Calculations on PtO (F-43m) with SCAN (remark: doubtful: it includes the strain energy of another functional's geometry) yield an energy difference ΔE with respect to the P42/m phase of 1020 meV/atom.